missing oxygen atom in amorphous In-Ga-Sn oxide with In, Ga and Sn in the atomic ratio 4:1:1, mean of 3 O sites, each with 2 In + 1 Sn nearest neighbours
functional: HSE06
remark: a learned potential made the glass; probably too shallow; leaves out levels buried in the valence band; some of its traps are shallow in r2SCAN, and may ionise in a larger cell
filled Kohn-Sham defect level relative to the conduction band minimum, charge 0: -1.09 eV

unsupported (010) nanosheet comprising 6 cationic layers of orthorhombic Pca21-HfO2, polar axis c, 2×1 cell, bare, doped with 2 N for O and 1 O vacancy per 53 Å² cell, dopants in the outermost cation layer at the face with the higher vacuum level before doping
functional: r2SCAN+rVV10
remark: not checked against measurements; the k-mesh can miss a band edge
ionisation energy at the face with the higher vacuum level before doping: 7.68 eV
surface ionization energy, face with the lower undoped-film vacuum level: 7.98 eV
E_A at the face with the higher vacuum level prior to doping: 3.68 eV
electron affinity at the face with the lower pre-doping vacuum level: 3.98 eV
computed electronic band gap (counting any surface states): 4.0 eV

α-Al2O3 [R-3c], Hf on Al's site next to interstitial O, charge +2, spin 1/2, about C1 symmetry, nucleus: O with 3 Al at 1.86 to 2.01 Å and 1 Hf at 1.99 Å, 2.37 Å from the atom with the most spin
functional: r2SCAN on HSE06 geometries
¹⁷O quadrupolar coupling constant C_Q: 2.34 MHz
spin density integrated over the atom's Voronoi cell: 0.031 electrons

zinc-blende GaAs [F-43m], Pd on Ga's site, net spin 3 μB at charge 0 and 2 μB at charge -1
functional: HSE06
remark: the spin is unsure
mass-weighted displacement ΔQ between charge states 0 and -1: 3.14 amu^½ Å
maximum atomic displacement between charge states 0 and -1: 0.13 Å

atom of ruthenium replacing aluminum at the coincidence interface joining the (111) face of Al3Sc to the (0001) face of titanium, 1 solute per 0.87 nm², 1:4 surface unit cell match, twist angle 0°, Ti strain -1.6% and -1.6%
functional: RPBE
remark: the same calculation in r2SCAN missed its lab check; an idealized interface, with no sites tried inside the Ti; the conductor would break within itself first
effect of solute on work of separation, per solute atom, Rice-Wang (positive = cohesion-enhancing, negative = embrittling), Al3Sc-side fracture surface carrying the solute: 0.22 eV

the reaction CCHCHCHCHC* → 2 CHCHC* on Si/Ti-terminated C54-TiSi2(131) (axes a < b < c)
functional: optB88-vdW//rev-vdW-DF2
remark: not checked against measurements
energy of reaction with all species adsorbed separately: -0.23 eV

Ge-centred dangling bond with Si₂Ge back-bonds near the SiO2/Si0.25Ge0.75(001) interface with Si0.25Ge0.75 at its own relaxed lattice constant, 0.9 Å into the Si0.25Ge0.75 from interface 1, total charge 0, reaction: Ge• + H2 → Ge-H + H
functional: r2SCAN+rVV10
remark: one path at one site in one model; the same calculation in HSE06 missed its lab check
reaction energy from isolated reactants to isolated products: 1.35 eV

O dangling bond (backed by one Si) with added H near the interface of amorphous SiO2 on monolayer MoS2, d_int = 0.5 Å (in a-SiO2, from interface #1)
functional: HSE06+D3(BJ)
remark: one site in one model; a lower structure may be missing; this method missed its lab check
ΔE_rxn for passivation against H2 molecules at a mid-gap E_F of monolayer MoS2 (negative exothermic): -2.63 eV

amorphous 1:2:1 indium-gallium-zinc oxide, O atom (bonded to 1 In, 1 Ga and 2 Zn at 1.93 to 2.07 Å), defect-free, melt-quenched sample 8
functional: LAK on r2SCAN geometries
remark: such values missed their lab check; a learned potential made the glass
¹⁷O quadrupole coupling C_Q (eQV_zz/h): 2.73 MHz

β-Si3N4(0001) with 6.0 OH and 6.0 NH per nm², one impact of a neutral 50 eV Ar atom, incident along the normal, aimed at a point 0.1 Å from the highest Si atom, on a line that passes 0.96 Å from O 1.2 Å above the top and 1.84 Å from H 1.1 Å above the top, slab at 0 K, at the moment of the greatest force on the projectile
functional: r2SCAN molecular dynamics
remark: one trajectory, not a mean
instantaneous force on the projectile: 46.4 eV/Å
instantaneous distance of the projectile from the nearest silicon atom: 1.51 Å
projectile depth d below the host's uppermost atom (d < 0 above it): -1.12 Å
E_kin of the projectile: 11.26 eV

bilayer of GaSe-type Ga2SSe (Se-Ga-Ga-S from the bottom) on PtSe2 with its upper layer shifted 7/12 of the cell's long diagonal from AbC CaaC stacking, sites lettered bottom to top, anions in capitals, strained to a common lattice, AbC AbbA at 1/3
functional: r2SCAN+rVV10
remark: not checked against measurements
energy relative to AbC AbbA stacking: 3.94 meV per unit cell
interlayer distance between facing atomic planes: 3.300 Å
out-of-plane potential difference (top minus bottom, in vacuum): -101.4 mV

ZnS [F-43m], interstitial Ag at the perfect screw dislocation, Burgers vector 1/2⟨110⟩, line along ⟨110⟩, core structure: shuffle set, in the middle of a six-membered ring, one defect per 15.2 Å of line
functional: r²SCAN
remark: this method missed its lab check in Si; the core shifts or is rebuilt, so it depends on the defects' spacing
E_b to the dislocation (E_b > 0 attractive), E_F − E_VBM = 0.12 eV: 1.34 eV
E_b to the dislocation (E_b > 0 attractive), E_F − E_VBM = 2.52 eV: 2.18 eV

amorphous Ga2O3, O atom (bonded to 3 Ga; 2.58 Å from the defect) at an O vacancy (charge 0; the missing O was bonded to 3 Ga; nearest metals Ga at 1.4 Å, Ga at 1.7 Å, Ga at 2.3 Å, Ga at 3.0 Å and Ga at 3.6 Å)
functional: HSE06 on r2SCAN geometries
remark: such values missed their lab check; a learned potential made the glass
¹⁷O quadrupole coupling C_Q (eQV_zz/h): 5.97 MHz

GaN(0001), with three F for every four top Ga atoms, ligand transfer F* + SiHCl(CH3)2 → Cl* + SiHF(CH3)2, which hands Cl to a top Ga atom (originally bonded to 3 N and 3 F), 1.40 nm² cell
functional: ωB97M-V//r2SCAN+rVV10
remark: not checked against measurements; other bonds change too; the polar slab has an unscreened field
energy of reaction between the separated reactants and the separated products: -0.65 eV
desorption energy (E_des) of the gas-phase product: 1.29 eV

gaseous MoCpMe, name: (cyclopentadienyl)(methyl)molybdenum
functional: G0W0@ωB97X-D3(BJ)//ωB97X-D3(BJ)
remark: not checked against measurements
binding energy of the occupied level numbered 1 from the HOMO, degenerate sets counted once: 6.2 eV
binding energy of the occupied level numbered 2 from the HOMO, degenerate sets counted once: 6.8 eV
binding energy of the occupied level numbered 3 from the HOMO, degenerate sets counted once: 7.0 eV
binding energy of the occupied level numbered 4 from the HOMO, degenerate sets counted once: 7.2 eV
binding energy of the occupied level numbered 5 from the HOMO, degenerate sets counted once: 9.0 eV
binding energy of the occupied level numbered 6 from the HOMO, degenerate sets counted once: 9.4 eV

SiH3Cl* dissociation into SiH3* and Cl* on Si-terminated Mo3Si(110) with 17.0 preadsorbed O atoms per nm², slab area 1.35 × 10⁻¹⁴ cm² per cell
functional: RPBE//rev-vdW-DF2
remark: the layer has a lower arrangement that the search missed; the barrier may be too high, as the path starts above the reactants' lowest state; the surface itself rearranges; counts from the reactant's rearranged layer; the top may be too high, as its layer is in a higher form than the reactant's; the search may have missed a lower arrangement of the layer; may include a further rebuilding of the surface; it binds differently on the clean surface
coverage-induced shift of the transition-state energy from its clean-surface value, both relative to the gas phase: 4.12 eV